{"compound": "bare monoclinic ZrO2(-111)", "system": "surface Zr atom (bonded to 6 O, and to N of the adsorbate; 1.4 Å below the adsorbate-free surface's top heavy atom; one of 2 alike) beside intact adsorbed N2H4, coverage 0.75 per nm²", "method": "r2SCAN+rVV10", "shortest bond length Zr-O [Å]": 2.06, "longest bond length Zr-O [Å]": 2.17, "bond length Zr-N (to the adsorbate) [Å]": 2.53}